DFT results

Formula & Case & Method & Remark & Isotropic ¹⁷⁷Hf hyperfine coupling a [MHz] & Axial ¹⁷⁷Hf hyperfine coupling b (A∥ = a + 2b) [MHz] \\
\hline
monoclinic HfO$_{2}$ & Sc$_\text{Hf}$–La$_\text{Hf}$, charge -1, spin 1/2, about C1 symmetry, nucleus: Hf with 7 O at 2.05 to 2.22 Å, 3.05 Å from the atom with the most spin & DD-PBE0 on HSE06 geometries & this charge is never the stable one; the isotropic part lacks core polarization & -8.01 & -0.38 \\